Computed values

| Compound | Case | Functional | Remark | C_Q(¹⁷O) [MHz] | Asymmetry parameter of the nuclear quadrupole interaction |
|---|---|---|---|---|---|
| amorphous-phase InGaZnO4 | O atom (bonded to 1 In and 2 Ga; 2.86 Å from the defect) at interstitial H (charge -1; as H on metal; nearest metals Zn at 1.7 Å, Ga at 1.7 Å, Ga at 3.1 Å, In at 3.4 Å and In at 3.4 Å) | r2SCAN | such values missed their lab check; a learned potential made the glass; usually not the lowest form at this charge; includes a lasting rearrangement of the glass | -3.59 | 0.89 |